Formula & Space group & Functional & ρ$_{calc}$ [g/cc] & Energy relative to competing phases [meV/atom] & Cohesive energy of the solid [eV atom⁻¹] \\
\hline
Rb2ZrTe3O12 & R-3m & DFT-r2SCAN & 5.06 & -91 & 4.44 \\